First-principles data

α-gallium(III) nitride, interstitial Ir (Ir_i), total magnetic moment 1 μB for q = +2 and 0 μB for q = +1
functional: DD-r²SCAN
remark: one charge is never the lowest (negative U); such values missed their lab check
emission width at 0 K (electron capture at charge +2): 0.43 eV
emission width at 0 K (hole capture at charge +1): 0.40 eV

diamond cubic Si in Fd-3m, interstitial Sc, net spin 2 μB at charge +1 and 3 μB at charge 0
functional: r2SCAN
remark: the spin is unsure; such values missed their lab check
emission width at 0 K (electron capture at charge +1): 0.07 eV
emission width at 0 K (hole capture at charge 0): 0.09 eV

beta-silicon nitride, Si-site Ag (Ag_Si), total magnetic moment 4 μB for q = +1 and 3 μB for q = 0
functional: DD-r²SCAN
remark: the spin is unsure; such values missed their lab check
emission width at 0 K (electron capture at charge +1): 0.50 eV

α-quartz silicon dioxide, O-site Se (Se_O), spin-polarized, total moment 1 μB at charge state -1 and 0 μB at charge state -2, not the lowest-energy structure but a metastable one at charge state -1
functional: r2SCAN
remark: one charge is never the lowest (negative U); such values missed their lab check
emission width at 0 K (electron capture at charge -1): 0.55 eV
emission width at 0 K (hole capture at charge -2): 0.52 eV

monoclinic hafnia in P21/c, O-site S (S_O), O sublattice position coordinated by 3 Hf atoms, mean separation 2.08 Å, total spin magnetization 1 μB (charge state +1), 0 μB (charge state 0)
functional: DD-r²SCAN
remark: it has rearranged away from the named sites; one charge is never the lowest (negative U); the host also self-traps holes; such values missed their lab check
emission width at 0 K (hole capture at charge 0): 0.45 eV

4H-silicon carbide in P63mc, defect pair of a C monovacancy and C-site Cl (V_C–Cl_C), both on k sites of C, spin moment 0 μB in charge state +3 and 1 μB in charge state +2, metastable in charge state +3
functional: r2SCAN
remark: such values missed their lab check
emission width at 0 K (electron capture at charge +3): 0.39 eV

α-aluminum oxide in R-3c, O-site P (P_O), spin-polarized, total moment 0 μB at charge state +3 and 1 μB at charge state +2, not the lowest-energy structure but a metastable one at charge state +3
functional: DD-r²SCAN
remark: it has rearranged away from the named sites; one charge is never the lowest (negative U); such values missed their lab check
emission width at 0 K (electron capture at charge +3): 0.77 eV
emission width at 0 K (hole capture at charge +2): 0.68 eV

monoclinic ZrO2 in P21/c, Li on Zr's site, net spin 1 μB at charge 0 and 0 μB at charge -1
functional: DD-r²SCAN
remark: such values missed their lab check
emission width at 0 K (electron capture at charge 0): 0.61 eV

monoclinic gallium(III) oxide, interstitial N (N_i), spin-polarized, total moment 1 μB at charge state 0 and 0 μB at charge state -1, not the lowest-energy structure but a metastable one at charge state -1
functional: HISS
remark: the host also self-traps holes; such values missed their lab check
emission width at 0 K (hole capture at charge -1): 0.56 eV

InGaZnO4 (IGZO) in P2/m, oxygen–gallium divacancy (V_O–V_Ga), cation-ordered structure, O site coordinated by 2 Ga + 2 Zn (mean distance 1.99 Å), total magnetic moment 1 μB for q = 0 and 0 μB for q = -1
functional: HISS
remark: such values missed their lab check
emission width at 0 K (electron capture at charge 0): 0.52 eV